Formula & System & Method & Remark & Ground-state IAO charge of Al [e] \\
\hline
Al$_{2}$O$_{3}$/Si(001) & Al atom (bonded to 4 O at 1.69 to 1.82 Å; 3.3 Å from the defect's centre; 2.7 Å into the amorphous Al2O3 from the interface) at a Si dangling bond (backed by two Si and one O) with P in place of the Si (charge 0; 0.5 Å into the Si from the interface) in a stack & HSE06 & one small model of the interface & 1.31 \\
amorphous Al2O3 on monolayer WSe2 & Al atom (bonded to 4 O at 1.71 to 1.89 Å; 1.7 Å from the defect's centre; 2.0 Å into the amorphous Al2O3 from the interface) at an O dangling bond (backed by two Al) (charge -1; 1.3 Å into the amorphous Al2O3 from the interface) in a stack & HSE06 on HSE06+D3(BJ) geometries & one small model of the interface & 1.33 \\